Simulation summary

At the r2SCAN + Kubo-Greenwood on PBEsol geometries level, randomly distributed Cl_Si substitutional defects in titanium disilicide [Fddd] (18% of Si sites, equivalent to 11.9 per 100 total lattice sites, no thermal vibrations, isotropic average) shows a residual resistivity ρ0 of 174 micro-ohm cm and a concentration-normalised residual resistivity of the defects of 15 μΩ cm per % of sites.

At the LDA + Kubo-Greenwood on PBEsol geometries level, randomly distributed Mo_W substitutional defects in tungsten [Im-3m] (defect-to-lattice-site ratio 6.0:100, frozen ions, orientationally averaged) (remark: the extrapolation to zero broadening is over 20% unsure; may be somewhat high, as the method gives the perfect crystal a resistivity too; spin-orbit coupling, which is left out, would probably raise it) shows a residual resistivity ρ0 of 0.44 micro-ohm cm and a concentration-normalised residual resistivity of the defects of 0.073 μΩ cm per % of sites.